According to r2SCAN on HSE06 geometries, a substitutional Be impurity at the Al site next to an Al vacancy (BeAl–VAl) in wurtzite aluminium nitride in P6_3mc, hexagonal (charge -1, spin 3/2, about Cs symmetry, nucleus: Al with 4 N at 1.85 to 1.90 Å, 3.79 Å from the atom with the most spin, mean of 2 alike) (remark: a state with opposed spins is lower; the ground state is unsure; the isotropic part lacks core polarization) has an isotropic ²⁷Al hyperfine coupling a of -7.21 MHz and an axial ²⁷Al hyperfine coupling b (A∥ = a + 2b) of 0.39 MHz. According to HSE, a substitutional N impurity at the O site next to a substitutional Zn impurity at the Al site (NO–ZnAl) in corundum (aluminium oxide) (charge +1, spin 1/2, about C1 symmetry, nucleus: Al with 6 O at 1.83 to 1.99 Å, 2.87 Å from the atom with the most spin) (remark: this charge is never the stable one; the isotropic part lacks core polarization) has an isotropic ²⁷Al hyperfine coupling a of 14.2 MHz and an axial ²⁷Al hyperfine coupling b (A∥ = a + 2b) of 2.10 MHz.